First-principles data

r²SCAN run on Pd₂Pt intermetallic in #164 finished: volume scaling exponent of the magnetic moment = 3.07, bulk modulus B = 208 GPa
r²SCAN run on Ni₉Ga₂Sn intermetallic in #123 finished: volume scaling exponent of the magnetic moment = 1.31, bulk modulus B = 196 GPa
r²SCAN run on Hf₂Ti₂Nb₃ intermetallic in #166 finished: volume scaling exponent of the magnetic moment = 4.45, bulk modulus B = 113 GPa
r²SCAN run on BaFe2In9 in P6/mmm finished: volume scaling exponent of the magnetic moment = 1.52, bulk modulus B = 47.8 GPa
r²SCAN run on GdRhZn intermetallic in #62 finished: volume scaling exponent of the magnetic moment = 0.04, bulk modulus B = 106 GPa
r²SCAN run on CrMnFe₂ intermetallic in #216 finished: volume scaling exponent of the magnetic moment = 1.02, bulk modulus B = 118 GPa
r²SCAN run on Sc₄ZrAl intermetallic in #65 finished: volume scaling exponent of the magnetic moment = 3.74, bulk modulus B = 66.8 GPa
r²SCAN run on Fe₄Ni₃ intermetallic in #139 finished: volume scaling exponent of the magnetic moment = 0.48, bulk modulus B = 187 GPa